Computed values

Task: estimate the PET-OMAD-S (machine-learned potential) result for Ga$_2$InCu$_3$Te$_6$ in Cm, No. 8.
Answer: transverse speed of sound in a polycrystal 1.781 km/s and elastic Debye temperature 196.1 K

Task: estimate the SevenNet-0+D3(BJ) (machine-learned potential) result for Sn$_2$Ag$_4$Se$_3$STe$_2$ in P1, No. 1.
Answer: transverse speed of sound in a polycrystal 0.912 km/s and elastic Debye temperature 101.2 K

Q: What does GGA-PBEsol give for Cs2CaCd2S4 in C2/m?
A: The transverse speed of sound in a polycrystal is 1.947 km/s and the elastic Debye temperature is 212.4 K.

Q: What does rev-vdW-DF2 give for Pb$_4$GeCSn$_2$ in R3m, No. 160?
A: The transverse speed of sound in a polycrystal is 1.151 km/s and the elastic Debye temperature is 119.5 K.

Q: What does PBEsol+D3(BJ)-ATM give for Mg2Sc2N2SO in I4/mmm?
A: The transverse speed of sound in a polycrystal is 5.541 km/s and the elastic Debye temperature is 798.1 K.

Q: What does MACE-MPA-0+D3(BJ) (machine-learned potential) give for Zn$_4$CdBeS$_2$TeSe$_3$ in P1, No. 1?
A: The transverse speed of sound in a polycrystal is 2.231 km/s and the elastic Debye temperature is 264.6 K.

Q: What does PET-OMAD-S (machine-learned potential) give for Al$_4$PtCuIr$_2$ in C222, No. 21?
A: The transverse speed of sound in a polycrystal is 2.784 km/s and the elastic Debye temperature is 387.1 K.

Q: What does GGA-PBEsol give for GeSn$_2$C$_3$ in P3m1, No. 156?
A: The transverse speed of sound in a polycrystal is 3.905 km/s and the elastic Debye temperature is 526.5 K.